[SG4] AgCuSb6Si4 [Cm, No. 8]: volume = 26.9 Å³ per atom
[WC] AlFeRh2 [P4/mmm, No. 123], lattice fixed to that of FeRh2In: density of states within about 0.2 eV of the Fermi level = 0.807 states/eV per atom, mean Fermi velocity = 2.439 10⁵ m/s, spin polarisation near the Fermi level = -73.13 %, largest spin moment on one atom = 3.187 μB, magnetocrystalline anisotropy (positive for an easy axis) = -0.033 meV/atom, magnetocrystalline anisotropy per volume (positive for an easy axis) = -0.362 MJ/m³
[PBEsol] La2MgO6Ta [R-3, No. 148]: density of states within about 0.2 eV of the Fermi level = 0.423 states/eV per atom
[r2SCAN] CdIn2SiO6 [R3], +3% uniaxial strain along [0001]: mean transverse strain = -0.635 %